First-principles data

| formula | case | functional | remark | Ru 3d5/2 binding energy (referenced to the Fermi level, calibrated to one measured line) [eV] | XPS chemical shift of Ru 3d5/2 from the substrate component [eV] |
|---|---|---|---|---|---|
| bare (0001)-oriented ruthenium surface | surface Ru atom (bonded to H and 9 Ru; level with the adsorbate-free surface's top heavy atom; one of 4 alike) beside reacted SiH3Cl (split into ClSi (on Ru) and 3 × H (on Ru)), at a coverage of 0.99/nm² | RPBE ΔSCF on r²SCAN+rVV10 geometries | its lab check passed, but had no case like this; other products may be lower | 279.70 | -0.30 |